Computed values

reaction step CoCl2* + Al(N(CH3)2)3* → CoCl* + Al(N(CH3)2)3Cl* on CoAl(110) with both Al and Co in the terminating layer by harmonic transition-state theory on rev-vdW-DF2 (remark: this method missed its lab check on barriers; the barrier may be far too high, as the path may not begin at the reactant's lowest pose) → log10 of the forward reaction rate per site in s⁻¹ at unit coverages and 200 °C -1.9, log10 of the forward reaction rate per site in s⁻¹ at unit coverages and 300 °C 0.5, log10 of the forward reaction rate per site in s⁻¹ at unit coverages and 400 °C 2.3
the reaction BH3* → BH2* + H* on Ru(10-11) by harmonic transition-state theory on rev-vdW-DF2 (remark: this method missed its lab check on barriers) → log10(k_f/s⁻¹) at 200 °C 12.8, log10(k_f/s⁻¹) at 300 °C 12.9, log10(k_f/s⁻¹) at 400 °C 13.1, log10 of the reverse rate constant in s⁻¹ at 300 °C, per site at unit coverages 8.4, log10 of the reactive uptake coefficient per gas-surface collision at T = 300 °C 0.0
bare Mo(110), reaction Ru(EtCp)2 → Ru(EtCp)* + EtCp* (Ru(EtCp)2 = bis(ethylcyclopentadienyl)ruthenium) at a full inhibitor layer of butanal (bound by butanal → C4H7O* + ½ H2; 5.9 per nm²), less one molecule per cell,, 1.54 nm² cell, gas at 10 Pa by transition-state theory on rev-vdW-DF2//r2SCAN+rVV10 (remark: not checked against measurements; from a constrained structure, not a true saddle; the inhibitors move aside, over an unknown barrier; with estimated vibrations) → log10 of the rate constant from the adsorbed state in s⁻¹ at 250 °C -53.6
WSi2 (tungsten silicide), (1 1 -1) free surface, C11b structure, unreconstructed, vicinal to (110), third lowest-energy edge termination in PBEsol at midway chemical potentials, whose least coordinated atom is W with 5 neighbours, with 1 fewer Si atom per period than the crystal and its terraces would have by RPBE on rescaled PBEsol geometries (remark: not checked against measurements) → E_vac − E_F 3.77 eV
the reaction Al(C2H5)Br* → Al(C2H5)* + Br* on Al-terminated Al3Ti(110) by harmonic transition-state theory on RPBE//rev-vdW-DF2 → log10(k_f/s⁻¹) at 200 °C 11.3, log10(k_f/s⁻¹) at 300 °C 11.5, log10(k_f/s⁻¹) at 400 °C 11.6, log10 of the reverse rate constant in s⁻¹ at 300 °C, per site at unit coverages 11.9
Pca21-phase ZrO2 with germanium on 6.25% of its cation sites and charge-uncompensated vacancies on 3.12% of its O sites, zero external stress, random alloy modelled by one Zr30Ge2O62 SQS by hybrid DFT (HSE06) (remark: not checked against measurements) → unit-cell dimension a 5.289 Å, b-axis length 5.050 Å, cell length c 5.113 Å
NbSi2 (niobium disilicide) in #180, hop of a host Si atom into an adjacent Si vacancy, 2.84 Å hop along (0.32, -0.37, 0) in fractional coordinates by LAK + a wind-force scattering model (remark: the same calculation in r2SCAN missed its lab check; the calculated sign isn't robust; its sign is often wrong in transition metals) → K (= Z*_w·ρ, j ∥ jump direction, negative along the electron flow) -27 μΩ cm
Si0.5Ge0.5(100)-(2×1) with one H on each dimer atom, after exchanging 1.6 H per nm² for F, 1.23 nm² slab cell by r2SCAN+rVV10 (remark: one random arrangement of the alloy; this method missed its lab check on level shifts) → valence band maximum of the slab's upper half relative to vacuum -5.37 eV, CBM of the slab's upper half vs. vacuum -3.97 eV
InGaZnO4 (indium gallium zinc oxide) in #10, Sb on the Ga site, cation-ordered structure, total magnetic moment 1 μB for q = +1 and 0 μB for q = 0 by DFT (r2SCAN) (remark: one charge is never the lowest (negative U); from an extrapolated curve; such values missed their lab check) → E(q = 0, R_eq of q = +1) − E(q = 0, R_eq of q = 0) 0.76 eV, S (q = 0, from the q = +1 geometry) 26
rutile TiO2, (100) film at 0% biaxial strain, space group I212121, the ideal rutile cell's axes, single domain at 0 K and fixed strain by DFT-PBEsol (remark: the same calculation in r2SCAN+rVV10 missed its lab check; its symmetry isn't settled; undoped rutile TiO2 comes out much too soft) → out-of-plane ε_r between E = −1 and +1 MV/cm 264, P(1 MV/cm) − P(0) along the film normal 23.28 μC/cm2, energy density ∫E dP on charging to 1 MV/cm along the surface normal 9.42 J/cm³
polar orthorhombic (Pca21) ZrO2 with Al on 6.25% of the cation sites, Ce on 3.12% of the cation sites and compensating vacancies on 1.56% of the O sites, stress-free, one quasi-random Zr29Al2CeO63 cell by HSE06 on r2SCAN+rVV10 geometries (remark: not checked against measurements) → calculated band gap (counting any defect levels) 3.48 eV
aqueous [MoO2Cl2(OH)(H2O)]⁻ ion, distorted octahedral structure, 2S + 1 = 1 by B3LYP-D4/C-PCM with no outer waters → r(O–H) for the most positive H 0.971 Å, zero-point energy (ZPE) 121.4 kJ/mol, co-ordination number of the molybdenum centre 6
beta-Si3N4 in P63/m, C on N's site next to P on Si's site, charge 0, C1 symmetry, local vibrational mode: the highest of 2 by DFT (r2SCAN) (remark: may lie within the host's longitudinal optical band) → harmonic vibrational frequency 1166 1/cm, harmonic LVM frequency (defect carbon as ¹³C instead of ¹²C) 1136 1/cm, harmonic frequency with one ²⁸Si atom 1.77 Å from the defect's C replaced by ³⁰Si 1165 1/cm
BaH⁺ formation from gas-phase BaH2 (e⁻ + BaH2 → BaH⁺ + H + 2e⁻) by PBE0-D3(BJ)//ωB97X-D3(BJ) (remark: not checked against measurements) → 0 K thermochemical limit for the reaction 7.12 eV
Li2MgPb in #225, r²SCAN geometry by HSE06 + Boltzmann transport with a constant relaxation time (remark: the same calculation in r2SCAN missed its lab check on Hall coefficients for a constant mean free path; the mean Hall coefficient's sign depends on the scattering that is assumed) → ordinary Hall coefficient R_0 in the weak-field limit at 295 K (negative for electron-like carriers) -1.96 ×10⁻¹⁰ m³/C
Pd2Si (dipalladium silicide) in #189, H bound to the Pd vacancy, lowest-energy Pd site, H coordinated by 2 Pd by DFT (r2SCAN) (remark: rough, from a coarse k-mesh) → relaxation volume ΔV_rel -0.4 Å^3